First-principles data

Calculations on MoOBr4_ads → MoOBr3_ads + Br_ads on silicon-terminated tetragonal MoSi2(112) with harmonic transition-state theory on optB88-vdW//rev-vdW-DF2 (remark: the same calculation in rev-vdW-DF2 missed its lab check on barriers; further bonds break past the saddle) yield a lg(k_rev/s⁻¹) at 300 °C, site-normalised, unit coverages of -0.9 and a log10 of the reaction probability per gas-surface collision at 300 °C of 0.0.

Calculations on a freestanding nanowire (growth direction [100], diameter 0.57 nm) of Mo2N (I41/amd, #141) (modeled as a periodic Mo6N3 cell of 9 atoms) with RPBE on rescaled r2SCAN geometries (remark: not checked against measurements; partly reconstructed from the ideal cut) yield an energy per atom relative to the bulk crystal at 0 K of 0.999 eV per atom and an effective surface energy γ_eff at 0 K (excess energy per nominal area) of 1.87 J/m^2.

Calculations on the first transition state in the aqueous oxidation of the Si-H bond of Si(OH)2F-H by peracetic acid (3 further explicit waters, etchant at 1 mol/L, multistep oxidation; at this point: Si-O forms and H transfer) with ωB97M-V/SMD//B3LYP-D4 yield a WBI of the Si–H bond to the leaving group of 0.81, a net atomic charge of the silicon centre from intrinsic atomic orbitals of 1.70 e, an IAO atomic charge on the departing H atom of -0.24 e and a Si-O Wiberg bond order (forming bond) of 0.28.

With r²SCAN, we obtain for a complex of an O vacancy defect and Al replacing Ga (Vac_O–Al_Ga) in InGaZnO4 (P2/m, #10) (cations ordered, O site, first shell of 2 Ga + 2 Zn with mean distance 1.99 Å, m_tot = 1 μB at q = +1 and 0 μB at q = 0, metastable (not lowest-energy) state at q = +1) (remark: one charge is never the lowest (negative U); the pair isn't bound at some charges; this method missed its lab check) a (0/+) donor level above the valence band of 1.21 eV and a (0/+) donor level below the conduction band of 0.58 eV.

Calculations on Sr replacing Si (Sr_Si) in 4H-SiC (1×10²⁰ cm⁻³ defects of charge -2 on quasi-cubic Si sites of the 4H lattice, mean over crystal directions, ignoring scattering by free carriers) with HSE06 (partly with r2SCAN force constants) + T-matrix and Boltzmann transport (remark: the same calculation in r2SCAN missed its lab check on dopants that give free carriers; the defect's scattering is probably a little low; may not be converged in the phonon mesh; from a small supercell, whose images affect the defect strongly) yield a lattice thermal conductivity at 300 K with defect scattering from force-constant changes only of 178 W m-1 K-1.

With PBE0-D3(BJ)/SMD//B3LYP-D4, we obtain for the aqueous cleavage of the Ge-O bond of GeH(GeH3)2-OH (a cluster model of germanium) by HF with H3O⁺ (microsolvated by 3 additional H2O, c(preassociated etchant) = 1 mol/L, associative path) (remark: this method missed its lab check; rough, as its top isn't a saddle) an activation free energy at 25 °C (largest rise from the reactants or any earlier minimum) of 17.8 kJ/mol and a log10(k_Eyring/s⁻¹) per bond at 25 °C with 1 mol/L pre-associated etchant of 9.7.

With B2GP-PLYP-D3(BJ)//ωB97X-D3(BJ), we obtain for the gas-phase dissociative ionization e⁻ + AlMe2(NEtMe) → AlMe(NEtMe) + CH3⁺ + 2 e⁻ (remark: not checked against measurements) a thermodynamic energy threshold E_thr at 0 K of 13.27 eV.

Calculations on dissociation of adsorbed Al(C2H5)F2 into Al(C2H5)F* and F* on Al-terminated RuAl(100) with harmonic transition-state theory on r2SCAN+rVV10//rev-vdW-DF2 (remark: the same calculation in rev-vdW-DF2 missed its lab check on barriers) yield a 200 °C forward rate constant, log10(k/s⁻¹) of -0.3, a 300 °C forward rate constant, log10(k/s⁻¹) of 2.1, a 400 °C forward rate constant, log10(k/s⁻¹) of 3.8, a lg(k_rev/s⁻¹) at 300 °C, site-normalised, unit coverages of 10.3 and a log10 of the reaction probability per gas-surface collision at 300 °C of 0.0.

Calculations on Cl on S's site near the interface of amorphous HfO2 on monolayer MoS2 (defect depth 1.3 Å from interface 1, host monolayer MoS2) with HSE06+D3(BJ) (remark: one site in one model; includes a wider rearrangement of the stack; a broken-symmetry spin state; its depth differs with its charge; this method missed its lab check) yield a defect level (+1/-2) above the valence band edge of monolayer MoS2 of 1.75 eV and a defect level (0/-2) above the valence band edge of monolayer MoS2 of 1.80 eV.

With r²SCAN, we obtain for the V_Al–N complex in TiAl3 (I4/mmm, #139) (most stable of the nonequivalent Al vacancy sites, N with 3 Al and 2 Ti neighbors) a net Bader charge of nitrogen of -2.21 e and a Bader atomic volume of nitrogen of 15.2 Å^3.

Calculations on gaseous MoOClI⁺ (doublet, cation of: chloroiodooxomolybdenum) with ωB97X-D3(BJ) yield a mode 1 harmonic frequency (6 modes sorted low to high) of 79 1/cm, a mode 2 harmonic frequency (6 modes sorted low to high) of 146 1/cm, a mode 3 harmonic frequency (6 modes sorted low to high) of 221 1/cm, a mode 4 harmonic frequency (6 modes sorted low to high) of 317 1/cm, a mode 5 harmonic frequency (6 modes sorted low to high) of 499 1/cm and a mode 6 harmonic frequency (6 modes sorted low to high) of 1155 1/cm.

With LDA on r2SCAN+rVV10 geometries, we obtain for a shorted capacitor of polar (Pca21) Hf0.5Zr0.5O2 (001) between Ti-ended TiN(111) electrodes (8 cation planes thick, ordered alloy, rock-salt TiN strained to fit the film, abrupt single-domain model, polarization counted from cubic fluorite, polarized from bottom to top, with one O vacancy between cation planes 4 and 5 from the bottom, on a site that is threefold in the bulk, one per 79 Å², neutral cell) (remark: not checked against measurements; the film became distorted at an interface) a defect formation energy of the vacancy (chemical potential from O2 at 0 K, no correction applied) of 6.88 eV.